{"formula": "orthorhombic Si1 Y1", "sg": "Cmcm", "case": "single Y self-diffusion hop by the vacancy mechanism, 3.54 Å hop along (0, 0.28, -0.5) in fractional coordinates", "xc": "PBEsol + a wind-force scattering model", "remark": "the same calculation in r2SCAN missed its lab check; its sign is often wrong in transition metals", "electromigration wind-force coefficient K, Z*_wind × ρ, with j parallel to the jump vector (negative = force in the direction of electron flow) [μΩ cm]": -108}
{"formula": "cubic Ir", "sg": "Fm-3m", "case": "exchange of a solute Mg atom with a neighboring Ir vacancy, 2.72 Å hop along (0, 0.5, 0.5) in fractional coordinates", "xc": "r2SCAN + a wind-force scattering model", "remark": "this method missed its lab check; its sign is often wrong in transition metals", "electromigration wind-force coefficient K, Z*_wind × ρ, with j parallel to the jump vector (negative = force in the direction of electron flow) [μΩ cm]": 28}
{"formula": "hexagonal Ru", "sg": "P6_3/mmc", "case": "exchange of a solute Cu atom with a neighboring Ru vacancy, 2.64 Å hop along (0.33, 0.67, 0.5) in fractional coordinates", "xc": "LAK + a wind-force scattering model", "remark": "the same calculation in r2SCAN missed its lab check; the calculated sign isn't robust; its sign is often wrong in transition metals", "electromigration wind-force coefficient K, Z*_wind × ρ, with j parallel to the jump vector (negative = force in the direction of electron flow) [μΩ cm]": 20}
{"formula": "cubic Ta", "sg": "Im-3m", "case": "single Ta self-diffusion hop by the vacancy mechanism, 2.86 Å hop along (0.5, 0.5, 0.5) in fractional coordinates", "xc": "r2SCAN + a wind-force scattering model", "remark": "this method missed its lab check; its sign is often wrong in transition metals", "electromigration wind-force coefficient K, Z*_wind × ρ, with j parallel to the jump vector (negative = force in the direction of electron flow) [μΩ cm]": 100}
{"formula": "Ag", "sg": "Fm-3m", "case": "jump of one solute Nb atom into a neighboring Ag vacancy, 2.9 Å jump with fractional vector 0, 0.5, 0.5", "xc": "r2SCAN + a wind-force scattering model", "remark": "this method missed its lab check; not relaxed in its magnetic state", "electromigration wind-force coefficient K, Z*_wind × ρ, with j parallel to the jump vector (negative = force in the direction of electron flow) [μΩ cm]": -727}
{"formula": "rhombohedral Al5 Mo1", "sg": "R-3c", "case": "single Al self-diffusion hop by the vacancy mechanism, 12c-to-18e jump on the Al sublattice, length 2.76 Å, vector [0.32, 0.33, -0.09] in units of the cell vectors", "xc": "PBEsol + a wind-force scattering model", "remark": "the same calculation in r2SCAN missed its lab check; the calculated sign isn't robust; its sign is often wrong in transition metals", "electromigration wind-force coefficient K, Z*_wind × ρ, with j parallel to the jump vector (negative = force in the direction of electron flow) [μΩ cm]": -3}
{"formula": "tetragonal Al3 Zr1", "sg": "I4/mmm", "case": "single Al self-diffusion hop by the vacancy mechanism, Al(4c) → Al(4e) jump, d = 2.95 Å, fractional displacement (0, -0.5, -0.13), D0_23 structure", "xc": "r2SCAN + a wind-force scattering model", "remark": "this method missed its lab check; the scattering model may not suit this case; its sign is often wrong in transition metals", "electromigration wind-force coefficient K, Z*_wind × ρ, with j parallel to the jump vector (negative = force in the direction of electron flow) [μΩ cm]": -76, "K (= ρ·Z_wind, j ∥ c, negative along the electron flow) [μΩ cm]": -99, "wind-force coefficient K, product of the wind effective valence and the resistivity, with current normal to the c axis (negative = pushed with the electron flow) [μΩ cm]": -49}
{"formula": "cubic W", "sg": "Im-3m", "case": "exchange of a solute Nb atom with a neighboring W vacancy, 2.74 Å hop along (0.5, 0.5, 0.5) in fractional coordinates", "xc": "LAK + a wind-force scattering model", "remark": "the same calculation in r2SCAN missed its lab check; the calculated sign isn't robust; its sign is often wrong in transition metals", "electromigration wind-force coefficient K, Z*_wind × ρ, with j parallel to the jump vector (negative = force in the direction of electron flow) [μΩ cm]": 12}
{"formula": "Rh", "sg": "Fm-3m", "case": "jump of one solute Zr atom into a neighboring Rh vacancy, 2.69 Å jump with fractional vector 0, 0.5, 0.5", "xc": "RPBE + a wind-force scattering model", "remark": "the same calculation in r2SCAN missed its lab check; its sign is often wrong in transition metals", "electromigration wind-force coefficient K, Z*_wind × ρ, with j parallel to the jump vector (negative = force in the direction of electron flow) [μΩ cm]": 68}
{"formula": "orthorhombic Al2 Ti1", "sg": "Cmmm", "case": "single Al self-diffusion hop by the vacancy mechanism, Al initial site 2b, final site 4j, hop length 2.88 Å, Δr = (0, -0.17, 0.5) in crystal coordinates, a < b setting", "xc": "r2SCAN + a wind-force scattering model", "remark": "this method missed its lab check; the scattering model may not suit this case; its sign is often wrong in transition metals", "electromigration wind-force coefficient K, Z*_wind × ρ, with j parallel to the jump vector (negative = force in the direction of electron flow) [μΩ cm]": -53, "electron-wind force coefficient K, Z_wind × ρ, b-axis current (minus sign means driven along the electron flow) [μΩ cm]": -101, "K (= ρ·Z_wind, j ∥ c, negative along the electron flow) [μΩ cm]": -2}
{"formula": "Nb", "sg": "Im-3m", "case": "jump of one solute Al atom into a neighboring Nb vacancy, 2.86 Å jump with fractional vector 0.5, 0.5, 0.5", "xc": "RPBE + a wind-force scattering model", "remark": "the same calculation in r2SCAN missed its lab check; its sign is often wrong in transition metals", "electromigration wind-force coefficient K, Z*_wind × ρ, with j parallel to the jump vector (negative = force in the direction of electron flow) [μΩ cm]": 65}
{"formula": "tetragonal Al1 Ti1", "sg": "P4/mmm", "case": "single Ti self-diffusion hop by the vacancy mechanism, 2.81 Å hop along (1, 0, 0) in fractional coordinates", "xc": "RPBE + a wind-force scattering model", "remark": "the same calculation in r2SCAN missed its lab check; the scattering model may not suit this case; not relaxed in its magnetic state; its sign is often wrong in transition metals", "electromigration wind-force coefficient K, Z*_wind × ρ, with j parallel to the jump vector (negative = force in the direction of electron flow) [μΩ cm]": -72}
{"formula": "hexagonal Pd2 Si1", "sg": "P-62m", "case": "single Pd self-diffusion hop by the vacancy mechanism, initial site 3f (Pd), final site 3g (Pd), separation 2.85 Å, jump vector (0.26, 0.39, 0.5) in units of the lattice vectors", "xc": "RPBE + a wind-force scattering model", "remark": "the same calculation in r2SCAN missed its lab check; the crystal distorts easily, so it may depend on the cell; may depend on the cell's size; another atom leaves its site on the way; its sign is often wrong in transition metals", "electromigration wind-force coefficient K, Z*_wind × ρ, with j parallel to the jump vector (negative = force in the direction of electron flow) [μΩ cm]": -70}
{"formula": "cubic Al", "sg": "Fm-3m", "case": "exchange of a solute Pd atom with a neighboring Al vacancy, 2.83 Å hop along (0, 0.5, 0.5) in fractional coordinates", "xc": "PBEsol + a wind-force scattering model", "remark": "the same calculation in r2SCAN missed its lab check", "electromigration wind-force coefficient K, Z*_wind × ρ, with j parallel to the jump vector (negative = force in the direction of electron flow) [μΩ cm]": -245}
{"formula": "tetragonal Al3 V1", "sg": "I4/mmm", "case": "single V self-diffusion hop by the vacancy mechanism, 3.75 Å hop along (-1, 0, 0) in fractional coordinates, D0_22 phase", "xc": "RPBE + a wind-force scattering model", "remark": "the same calculation in r2SCAN missed its lab check; the scattering model may not suit this case; may be far off, as the crystal has few carriers; rough, as the atom's moment jumps along the path; the functionals differ widely; not relaxed in its magnetic state; its sign is often wrong in transition metals", "electromigration wind-force coefficient K, Z*_wind × ρ, with j parallel to the jump vector (negative = force in the direction of electron flow) [μΩ cm]": -544}
{"formula": "hexagonal Al3 Y1", "sg": "P6_3/mmc", "case": "single Y self-diffusion hop by the vacancy mechanism, 4.29 Å hop along (0.33, 0.67, 0.5) in fractional coordinates", "xc": "r2SCAN + a wind-force scattering model", "remark": "this method missed its lab check; may depend on the cell's size; its sign is often wrong in transition metals", "electromigration wind-force coefficient K, Z*_wind × ρ, with j parallel to the jump vector (negative = force in the direction of electron flow) [μΩ cm]": -259, "K (= ρ·Z_wind, j ∥ c, negative along the electron flow) [μΩ cm]": -252, "wind-force coefficient K, product of the wind effective valence and the resistivity, with current normal to the c axis (negative = pushed with the electron flow) [μΩ cm]": -262}